{"formula": "reaction Ni(tmeda)Cl2* + AlI3* → Ni(tmeda)Cl* + AlClI3* on Al-terminated NiAl(100)", "case": "tmeda: tetramethylethylenediamine", "xc": "RPBE//rev-vdW-DF2", "remark": "the barrier may be far too high, as the path may not begin at the reactant's lowest pose; only an estimate, as no saddle converged; further bonds break past the saddle", "activation energy E_a (reference: reactants adsorbed separately) [eV]": 0.07}
{"formula": "the reaction MoCp(CO)2(NO)* + O* → MoCp(CO)(NO)* + CO2* on Mo(321) precovered with 10.8 O per nm²", "case": "1.67 nm² cell", "xc": "RPBE//rev-vdW-DF2", "remark": "the barrier may be too high, as the path starts above the reactants' lowest state; the layer rearranges into a higher form than its reference, and a lower one may exist", "activation energy E_a (reference: reactants adsorbed separately) [eV]": 2.60}
{"formula": "H2_ads + O_ads -> OH_ads + H_ads on RuAl(110) (mixed Al/Ru-terminated)", "xc": "r2SCAN+rVV10//rev-vdW-DF2", "remark": "the same calculation in rev-vdW-DF2 missed its lab check; DFT didn't follow the whole path; the slab's lower magnetic state isn't used", "activation energy E_a (reference: reactants adsorbed separately) [eV]": 1.59}
{"formula": "reaction NH* + O* → OH* + N* on Al/Cu-terminated η2-CuAl(001) (axes b < c < a)", "xc": "RPBE//rev-vdW-DF2", "activation energy E_a (reference: reactants adsorbed separately) [eV]": 1.54}
{"formula": "conversion of surface-bound cyclo[CCCH2CH2CCCH2CH] to cyclo[CCCH2CH2CCCHCH] by O adatoms, with OH* as co-product, on Ir(100)", "xc": "r2SCAN+rVV10//rev-vdW-DF2", "remark": "the same calculation in rev-vdW-DF2 missed its lab check", "activation energy E_a (reference: reactants adsorbed separately) [eV]": 1.04}
{"formula": "surface reaction N2H4(ads) + I(ads) → NH2NH(ads) + HI(ads) on Mo/N-terminated β-Mo2N(001)", "xc": "rev-vdW-DF2", "remark": "this method missed its lab check", "activation energy E_a (reference: reactants adsorbed separately) [eV]": 2.06}
{"formula": "elementary step MoO2Br2(ads) + Si(ads) → MoO2Br(ads) + SiBr(ads) on Si-terminated tetragonal MoSi2(112) at a precoverage of 16.9 Si nm⁻²", "case": "surface cell area 1.24 nm²", "xc": "r2SCAN+rVV10//rev-vdW-DF2", "remark": "the same calculation in rev-vdW-DF2 missed its lab check on clean surfaces' barriers; the surface itself rearranges; the layer rearranges into a lower form than its reference; the layer has a lower arrangement that the search missed", "activation energy E_a (reference: reactants adsorbed separately) [eV]": 0.91}
{"formula": "CH2CHCH2O* + O* → CH2CHCHO* + OH* on Ni(111)", "xc": "rev-vdW-DF2", "remark": "this method missed its lab check", "activation energy E_a (reference: reactants adsorbed separately) [eV]": 1.21}